First-principles data

Sr2Ca2SnSe5 in C2 (gap: G0W0) was studied in G0W0@r2SCAN, where its minimum vertical gap from one-shot GW before the excitonic correction equals 2.72 eV.
Within G0W0@r2SCAN, K2HfSe3 in P-31m (gap: G0W0) is found to have a minimum vertical gap from one-shot GW before the excitonic correction of 3.38 eV.
Within G0W0@r2SCAN, Na2WO4 in C2/c (gap: G0W0) is found to have a minimum vertical gap from one-shot GW before the excitonic correction of 6.41 eV.
Within G0W0@r2SCAN, CsLi(N3)2 in I-42d (gap: G0W0) is found to have a minimum vertical gap from one-shot GW before the excitonic correction of 8.27 eV.
Within G0W0@r2SCAN, K2Ti3O7 in P21/m (gap: G0W0) is found to have a minimum vertical gap from one-shot GW before the excitonic correction of 5.27 eV.
Within G0W0@r2SCAN, Rb2Ge2O5 in R32 (gap: G0W0) is found to have a minimum vertical gap from one-shot GW before the excitonic correction of 6.47 eV.
N2O5 in C2/c (gap: G0W0) was studied in G0W0@r2SCAN, where its minimum vertical gap from one-shot GW before the excitonic correction equals 8.30 eV.
K2Si2O5 in P6_3 (gap: G0W0) was studied in G0W0@r2SCAN, where its minimum vertical gap from one-shot GW before the excitonic correction equals 7.79 eV.